Computed values

## reduced-density amorphous InGaZnO₄ (ρ = 5.53 g cm⁻³), O atom (neighbours Ga at 1.83 Å (which has 4 O), Zn at 1.91 Å (3 O), Zn at 1.91 Å (4 O); 2.93 Å from the defect) at an O vacancy holding two H (charge +1; as two H on metals; the missing O was bonded to 1 Ga and 2 Zn; nearest metals Zn at 1.8 Å, Ga at 2.2 Å, Zn at 2.5 Å, Zn at 3.3 Å and Ga at 3.7 Å)
HSE06 on r2SCAN geometries results
remark: a learned potential made the glass; the structure isn't a minimum in HSE06; this form is never the stable one in HSE06
spin-up minus spin-down s-electron count in the atomic PAW sphere: 0.001 electrons
l = 1 projected spin population in the atom's PAW augmentation sphere: 0.059 electrons